| Crystal | Case | Theory | Remark | Result |
|---|---|---|---|---|
| a-Al₂O₃ (7.2 OH/nm²) | reaction O-H* + WF6 → O-WF5* + HF at a full inhibitor layer of acetic acid (bound by AcOH + OH* → C2H3O2* + H2O; 5.4 per nm²), less one molecule per cell,, cell footprint 1.11 nm², gas pressure set to 10 Pa | transition-state theory on rev-vdW-DF2//r²SCAN+rVV10 | not checked against measurements; one patch of a glass that a learned potential made; the reference layer relaxed to a lower form; the slab has a lower form; with estimated vibrations | Arrhenius activation energy of the reaction from the adsorbed state (400 °C) 1.67 eV; log10 of the rate constant of the reaction from the adsorbed state in s⁻¹ (400 °C) -1.5; log10 of the reverse rate constant in s⁻¹ (400 °C) 8.2; log10 of the reaction probability per collision (400 °C) -15.3 |
| amorphous phase of InGaZnO₄ (3 K/ps quench) | O atom (bonded to 3 In and 1 Ga at 1.82 to 2.43 Å), quenched sample no. 4, free of defects | r2SCAN | such values missed their lab check; a learned potential made the glass | quadrupole coupling C_Q of ¹⁷O 4.27 MHz; field-gradient asymmetry η 0.40 |